Simulation summary

We ran DD-RSH-CAM on bismuth substituting for phosphorus (Bi(P)) in zincblende InP [F-43m] (remark: spin-orbit coupling matters here, and is left out) and found that its charge-state transition level (0/+) referenced to the VBM is 0.17 eV and its charge-state transition level (0/+) under the CBM is 1.28 eV.